Relaxed structures from a DFT study of the etch step (*Ge)(*GeH)2Ge• + SF4(g) → (*Ge)(*GeH)2GeF + SF3(g) (the dangling bond taking F from SF4) on Ge(110), with one H on each top Ge atom

They can include metastable forms, forms that only their symmetry keeps from distorting, and reference structures, such as a clean host or a free molecule. Many lattices were held, and may come from another functional. Learned potentials proposed many of the starting structures, and made any amorphous part.

A slab (4 F, 60 Ge, 23 H and 1 S atoms, net moment 1 μB), relaxed in r2SCAN+rVV10 with the first 24 atoms held:
88
Lattice="11.9997 0 0 0 11.3135 0 0 0 27.5" pbc="T T F"
H 2 0.518 6
H 6 0.518 6
H 10 0.518 6
H 0 3.724 6
H 4 3.724 6
H 8 3.724 6
H 2 6.175 6
H 6 6.175 6
H 10 6.175 6
H 0 9.381 6
H 4 9.381 6
H 8 9.381 6
Ge 2 1.414 7.253
Ge 6 1.414 7.253
Ge 10 1.414 7.253
Ge 0 2.828 7.253
Ge 4 2.828 7.253
Ge 8 2.828 7.253
Ge 2 7.071 7.253
Ge 6 7.071 7.253
Ge 10 7.071 7.253
Ge 0 8.485 7.253
Ge 4 8.485 7.253
Ge 8 8.485 7.253
Ge 2.002 0.001 9.238
Ge 9.998 0.001 9.238
Ge 0 4.244 9.236
Ge 4.001 4.245 9.235
Ge 7.998 4.245 9.235
Ge 1.999 5.658 9.239
Ge 6 5.658 9.24
Ge 10 5.658 9.239
Ge 0 9.904 9.235
Ge 3.999 9.899 9.237
Ge 8.002 9.899 9.237
Ge 6 11.309 9.239
Ge 1.999 1.41 11.235
Ge 6 1.412 11.24
Ge 10 1.41 11.235
Ge -0.001 2.827 11.229
Ge 3.999 2.829 11.232
Ge 8 2.829 11.233
Ge 1.999 7.072 11.233
Ge 6.001 7.068 11.238
Ge 10.002 7.072 11.233
Ge 0 8.494 11.233
Ge 4.001 8.486 11.233
Ge 8 8.487 11.234
Ge 1.999 0.004 13.235
Ge 10 0.004 13.236
Ge 0 4.235 13.227
Ge 4 4.252 13.22
Ge 7.999 4.251 13.221
Ge 1.99 5.657 13.228
Ge 6 5.669 13.249
Ge 10.009 5.657 13.227
Ge 0 9.898 13.238
Ge 3.987 9.885 13.241
Ge 8.012 9.886 13.242
Ge 5.999 11.286 13.252
Ge 1.992 1.422 15.22
Ge 10.008 1.422 15.221
Ge 5.999 1.501 15.16
Ge 0 2.815 15.208
Ge 3.973 2.832 15.216
Ge 8.026 2.831 15.217
Ge 1.994 7.07 15.21
Ge 6 7.096 15.234
Ge 10.007 7.07 15.21
Ge 0.001 8.465 15.215
Ge 3.984 8.464 15.223
Ge 8.017 8.463 15.224
H 1.985 0.524 16.475
H 10.016 0.523 16.476
H 0.002 3.716 16.467
H 4 3.742 16.467
H 7.998 3.741 16.468
H 1.989 6.159 16.461
H 6 6.172 16.477
H 10.012 6.158 16.461
H 0.001 9.367 16.473
H 3.935 9.378 16.466
H 8.064 9.378 16.467
F 5.995 10.636 17.471
S 5.999 0.863 17.848
F 4.312 0.784 17.879
F 7.685 0.776 17.876
F 5.999 0.563 19.423

A slab (4 F, 60 Ge, 23 H and 1 S atoms, net moment 1 μB), relaxed in r2SCAN+rVV10 with the first 24 atoms held:
88
Lattice="11.9997 0 0 0 11.3135 0 0 0 27.5" pbc="T T F"
H 2 0.518 6
H 6 0.518 6
H 10 0.518 6
H 0 3.724 6
H 4 3.724 6
H 8 3.724 6
H 2 6.175 6
H 6 6.175 6
H 10 6.175 6
H 0 9.381 6
H 4 9.381 6
H 8 9.381 6
Ge 2 1.414 7.253
Ge 6 1.414 7.253
Ge 10 1.414 7.253
Ge 0 2.828 7.253
Ge 4 2.828 7.253
Ge 8 2.828 7.253
Ge 2 7.071 7.253
Ge 6 7.071 7.253
Ge 10 7.071 7.253
Ge 0 8.485 7.253
Ge 4 8.485 7.253
Ge 8 8.485 7.253
Ge 2 0.001 9.239
Ge 10 0.001 9.24
Ge 0 4.244 9.237
Ge 3.999 4.247 9.235
Ge 8.001 4.247 9.235
Ge 1.998 5.658 9.238
Ge 6 5.659 9.24
Ge 10.001 5.658 9.238
Ge 0 9.9 9.238
Ge 3.997 9.898 9.239
Ge 8.003 9.898 9.239
Ge 6 11.306 9.227
Ge 1.998 1.411 11.238
Ge 6 1.419 11.207
Ge 10.001 1.41 11.239
Ge -0.001 2.831 11.235
Ge 3.997 2.831 11.229
Ge 8.003 2.831 11.23
Ge 1.999 7.065 11.238
Ge 6.001 7.068 11.24
Ge 10.001 7.065 11.238
Ge 0 8.488 11.237
Ge 3.998 8.484 11.237
Ge 8.004 8.485 11.238
Ge 1.999 0.004 13.24
Ge 10.001 0.004 13.243
Ge 0 4.234 13.241
Ge 4.001 4.24 13.231
Ge 7.998 4.239 13.233
Ge 1.997 5.656 13.242
Ge 6 5.662 13.246
Ge 10.002 5.656 13.242
Ge 0 9.895 13.242
Ge 3.991 9.89 13.241
Ge 8.009 9.891 13.242
Ge 6 11.29 13.18
Ge 5.999 1.466 15.099
Ge 1.992 1.418 15.232
Ge 10.009 1.417 15.236
Ge 0.001 2.815 15.227
Ge 3.976 2.821 15.227
Ge 8.024 2.819 15.228
Ge 2.006 7.083 15.221
Ge 6 7.089 15.228
Ge 9.993 7.083 15.221
Ge 0 8.462 15.219
Ge 4.002 8.479 15.231
Ge 7.998 8.479 15.232
F 5.995 0.301 16.464
H 1.997 0.513 16.486
H 10.003 0.515 16.491
H 0.004 3.725 16.479
H 4.019 3.74 16.47
H 7.979 3.738 16.472
H 2.005 6.171 16.473
H 5.999 6.172 16.478
H 9.995 6.171 16.473
H 0 9.37 16.473
H 3.995 9.391 16.479
H 8.006 9.392 16.48
F 7.706 1.608 18.58
F 4.366 1.674 18.601
S 6.04 1.769 18.763
F 6.014 0.301 19.322

A slab (4 F, 60 Ge, 23 H and 1 S atoms, net moment 1 μB), relaxed in r2SCAN+rVV10 with the first 24 atoms held:
88
Lattice="11.9997 0 0 0 11.3135 0 0 0 27.5" pbc="T T F"
H 2 0.518 6
H 6 0.518 6
H 10 0.518 6
H 0 3.724 6
H 4 3.724 6
H 8 3.724 6
H 2 6.175 6
H 6 6.175 6
H 10 6.175 6
H 0 9.381 6
H 4 9.381 6
H 8 9.381 6
Ge 2 1.414 7.253
Ge 6 1.414 7.253
Ge 10 1.414 7.253
Ge 0 2.828 7.253
Ge 4 2.828 7.253
Ge 8 2.828 7.253
Ge 2 7.071 7.253
Ge 6 7.071 7.253
Ge 10 7.071 7.253
Ge 0 8.485 7.253
Ge 4 8.485 7.253
Ge 8 8.485 7.253
Ge 2.004 0 9.238
Ge 6.003 -0.001 9.241
Ge 10 0.004 9.239
Ge 0 4.245 9.235
Ge 4.001 4.246 9.232
Ge 7.998 4.244 9.238
Ge 1.999 5.66 9.24
Ge 6 5.66 9.243
Ge 10 5.659 9.238
Ge 0 9.904 9.235
Ge 4.003 9.901 9.235
Ge 8.004 9.902 9.235
Ge 2.006 1.409 11.236
Ge 6.004 1.414 11.244
Ge 10.004 1.412 11.239
Ge 0.008 2.825 11.227
Ge 4.005 2.832 11.226
Ge 8.003 2.83 11.239
Ge 1.999 7.078 11.232
Ge 6.007 7.075 11.239
Ge 10.001 7.072 11.232
Ge 0 8.498 11.235
Ge 4.004 8.491 11.234
Ge 8.003 8.497 11.235
Ge 2.005 0.009 13.243
Ge 10.003 0.005 13.241
Ge 0.013 4.229 13.225
Ge 8.001 4.249 13.232
Ge 4.007 4.264 13.202
Ge 10.021 5.644 13.219
Ge 1.998 5.667 13.229
Ge 0.005 9.901 13.242
Ge 3.999 9.896 13.241
Ge 8.012 9.892 13.247
Ge 6.009 5.678 13.252
Ge 6.003 11.306 13.266
Ge 2.005 1.44 15.221
Ge 10.004 1.427 15.224
Ge 5.979 1.495 15.196
Ge 0 2.82 15.217
Ge 8.014 2.827 15.234
Ge 3.975 2.867 15.202
Ge 2.015 7.081 15.216
Ge 6.025 7.105 15.243
Ge 10.03 7.052 15.195
Ge 0.012 8.461 15.212
Ge 4.01 8.474 15.222
Ge 8.052 8.454 15.215
H 3.979 3.806 16.426
H 2.026 0.542 16.48
H 10.004 0.526 16.482
H 0.002 3.734 16.466
H 8.013 3.741 16.482
H 10.033 6.147 16.451
H 2.01 6.169 16.467
H 6.013 6.185 16.488
H 3.97 9.393 16.47
H 8.156 9.352 16.459
H 11.993 9.36 16.473
F 6.427 10.397 17.566
S 5.35 0.364 17.761
F 4.365 1.684 18.121
F 6.572 1.223 18.278
F 5.002 11.092 19.208

A slab (4 F, 60 Ge, 23 H and 1 S atoms, net moment 1 μB), relaxed in r2SCAN+rVV10 with the first 24 atoms held:
88
Lattice="11.9997 0 0 0 11.3135 0 0 0 27.5" pbc="T T F"
H 2 0.518 6
H 6 0.518 6
H 10 0.518 6
H 0 3.724 6
H 4 3.724 6
H 8 3.724 6
H 2 6.175 6
H 6 6.175 6
H 10 6.175 6
H 0 9.381 6
H 4 9.381 6
H 8 9.381 6
Ge 2 1.414 7.253
Ge 6 1.414 7.253
Ge 10 1.414 7.253
Ge 0 2.828 7.253
Ge 4 2.828 7.253
Ge 8 2.828 7.253
Ge 2 7.071 7.253
Ge 6 7.071 7.253
Ge 10 7.071 7.253
Ge 0 8.485 7.253
Ge 4 8.485 7.253
Ge 8 8.485 7.253
Ge 2.003 0.001 9.237
Ge 9.998 0.001 9.237
Ge -0.001 4.245 9.234
Ge 4.002 4.245 9.235
Ge 7.998 4.244 9.235
Ge 2 5.658 9.238
Ge 6 5.66 9.243
Ge 9.999 5.658 9.238
Ge 0 9.904 9.235
Ge 4.001 9.901 9.235
Ge 8.001 9.9 9.236
Ge 6.001 11.312 9.24
Ge 2.001 1.41 11.235
Ge 6.001 1.41 11.245
Ge 9.998 1.41 11.234
Ge -0.001 2.824 11.224
Ge 4.003 2.829 11.231
Ge 7.998 2.831 11.234
Ge 2 7.073 11.23
Ge 6.002 7.072 11.243
Ge 10 7.072 11.232
Ge 0.001 8.493 11.231
Ge 4.002 8.49 11.233
Ge 8.001 8.492 11.236
Ge 10.003 0.003 13.235
Ge 0.002 4.23 13.22
Ge 4.004 4.258 13.214
Ge 7.998 4.256 13.22
Ge 1.989 5.655 13.221
Ge 10.012 5.655 13.225
Ge 0 9.895 13.238
Ge 3.992 9.884 13.244
Ge 8.013 9.886 13.25
Ge 2.002 11.311 13.233
Ge 6.001 5.68 13.26
Ge 6.002 11.289 13.259
Ge 2.003 1.428 15.21
Ge 10.012 1.429 15.215
Ge 6.004 1.498 15.17
Ge 0.007 2.82 15.21
Ge 3.983 2.84 15.207
Ge 8.028 2.839 15.216
Ge 1.989 7.064 15.204
Ge 10.004 7.065 15.207
Ge 3.972 8.463 15.225
Ge 8.02 8.465 15.232
Ge 11.996 8.458 15.211
Ge 5.997 7.109 15.251
H 2.015 0.532 16.473
H 10.015 0.531 16.474
H 0.011 3.728 16.464
H 3.99 3.742 16.463
H 8.014 3.741 16.47
H 1.982 6.151 16.455
H 5.995 6.184 16.493
H 10.019 6.153 16.458
H 3.884 9.374 16.465
H 8.09 9.374 16.476
H 11.993 9.361 16.469
F 5.938 10.285 17.482
F 7.516 0.568 17.743
S 5.932 0.626 17.825
F 6.081 2.244 18.25
F 5.917 0.257 19.386

A slab (4 F, 60 Ge, 23 H and 1 S atoms, net moment 1 μB), relaxed in r2SCAN+rVV10 with the first 24 atoms held:
88
Lattice="11.9997 0 0 0 11.3135 0 0 0 27.5" pbc="T T F"
H 2 0.518 6
H 6 0.518 6
H 10 0.518 6
H 0 3.724 6
H 4 3.724 6
H 8 3.724 6
H 2 6.175 6
H 6 6.175 6
H 10 6.175 6
H 0 9.381 6
H 4 9.381 6
H 8 9.381 6
Ge 2 1.414 7.253
Ge 6 1.414 7.253
Ge 10 1.414 7.253
Ge 0 2.828 7.253
Ge 4 2.828 7.253
Ge 8 2.828 7.253
Ge 2 7.071 7.253
Ge 6 7.071 7.253
Ge 10 7.071 7.253
Ge 0 8.485 7.253
Ge 4 8.485 7.253
Ge 8 8.485 7.253
Ge 2 0.002 9.239
Ge 5.999 0 9.238
Ge 9.999 0.003 9.239
Ge 0 4.246 9.236
Ge 3.998 4.246 9.234
Ge 7.998 4.245 9.236
Ge 1.999 5.66 9.239
Ge 5.998 5.657 9.238
Ge 9.999 5.658 9.239
Ge 3.999 9.902 9.237
Ge 7.999 9.903 9.234
Ge 11.998 9.903 9.235
Ge 2 1.409 11.239
Ge 5.998 1.415 11.238
Ge 10.002 1.414 11.235
Ge 0.002 2.832 11.231
Ge 3.999 2.83 11.23
Ge 8 2.829 11.235
Ge 2 7.074 11.234
Ge 5.998 7.073 11.231
Ge 9.997 7.073 11.234
Ge 4 8.493 11.238
Ge 7.998 8.493 11.23
Ge 11.997 8.491 11.231
Ge 10.001 0.006 13.235
Ge 0 4.241 13.232
Ge 3.997 4.246 13.223
Ge 8.001 4.24 13.231
Ge 1.994 5.664 13.233
Ge 6.002 5.652 13.226
Ge 10.003 5.662 13.235
Ge 4.005 9.894 13.247
Ge 7.996 9.912 13.224
Ge 11.997 9.895 13.235
Ge 2 11.305 13.235
Ge 5.995 0.016 13.265
Ge 1.988 1.423 15.208
Ge 9.992 1.433 15.214
Ge 3.992 2.8 15.204
Ge 7.988 2.816 15.23
Ge 11.993 2.815 15.21
Ge 1.999 7.076 15.222
Ge 6.016 7.103 15.188
Ge 10.005 7.087 15.216
Ge 0.006 8.472 15.218
Ge 3.998 8.465 15.233
Ge 8.015 8.487 15.201
Ge 5.996 1.421 15.266
H 3.928 3.731 16.443
H 6.063 6.179 16.44
H 1.99 0.526 16.471
H 10.007 0.523 16.467
H 0 3.721 16.467
H 8.016 3.741 16.47
H 1.979 6.152 16.463
H 9.992 6.182 16.473
H 0.005 9.38 16.472
H 4.01 9.374 16.485
H 7.999 9.393 16.457
S 4.777 5.38 18.466
F 5.804 4.061 18.55
F 3.792 6.735 18.582
F 5.865 6.192 19.24
F 3.984 4.772 19.669

A slab (4 F, 60 Ge, 23 H and 1 S atoms, net moment 1 μB), relaxed in r2SCAN+rVV10 with the first 24 atoms held:
88
Lattice="11.9997 0 0 0 11.3135 0 0 0 27.5" pbc="T T F"
H 2 0.518 6
H 6 0.518 6
H 10 0.518 6
H 0 3.724 6
H 4 3.724 6
H 8 3.724 6
H 2 6.175 6
H 6 6.175 6
H 10 6.175 6
H 0 9.381 6
H 4 9.381 6
H 8 9.381 6
Ge 2 1.414 7.253
Ge 6 1.414 7.253
Ge 10 1.414 7.253
Ge 0 2.828 7.253
Ge 4 2.828 7.253
Ge 8 2.828 7.253
Ge 2 7.071 7.253
Ge 6 7.071 7.253
Ge 10 7.071 7.253
Ge 0 8.485 7.253
Ge 4 8.485 7.253
Ge 8 8.485 7.253
Ge 2.002 0.001 9.237
Ge 9.998 0.001 9.236
Ge -0.001 4.245 9.234
Ge 4 4.245 9.235
Ge 7.997 4.245 9.235
Ge 1.998 5.659 9.239
Ge 5.998 5.659 9.242
Ge 9.999 5.658 9.238
Ge 0 9.903 9.235
Ge 4 9.901 9.236
Ge 8 9.901 9.236
Ge 6 11.312 9.24
Ge 2.001 1.41 11.234
Ge 6 1.415 11.243
Ge 10 1.41 11.233
Ge 0.001 2.826 11.223
Ge 4 2.831 11.234
Ge 8.001 2.831 11.234
Ge 2 7.074 11.232
Ge 6 7.072 11.24
Ge 10.001 7.073 11.231
Ge 0 8.494 11.233
Ge 4 8.491 11.235
Ge 8 8.49 11.233
Ge 1.999 0.006 13.238
Ge 10.003 0.004 13.236
Ge 0.001 4.234 13.217
Ge 4.002 4.257 13.221
Ge 8.001 4.256 13.221
Ge 1.991 5.658 13.226
Ge 10.012 5.658 13.225
Ge 0.001 9.897 13.238
Ge 3.988 9.888 13.247
Ge 8.014 9.887 13.244
Ge 6.002 5.675 13.252
Ge 6.001 11.287 13.252
Ge 1.99 1.427 15.22
Ge 10.01 1.425 15.218
Ge 6.001 1.498 15.162
Ge -0.001 2.822 15.202
Ge 3.976 2.83 15.211
Ge 8.026 2.83 15.211
Ge 1.997 7.068 15.21
Ge 6.003 7.1 15.24
Ge 10.012 7.069 15.209
Ge 0.005 8.464 15.214
Ge 3.984 8.464 15.228
Ge 8.023 8.463 15.224
H 1.981 0.528 16.474
H 10.02 0.525 16.472
H 4.003 3.732 16.469
H 8 3.73 16.469
H 11.993 3.734 16.453
H 1.99 6.156 16.461
H 6.004 6.178 16.484
H 10.016 6.157 16.461
H 0.007 9.365 16.473
H 3.925 9.375 16.472
H 8.084 9.375 16.468
F 6.024 10.581 17.395
F 4.316 0.692 17.83
F 7.688 0.74 17.841
S 6.001 0.8 17.811
F 6.001 0.448 19.379
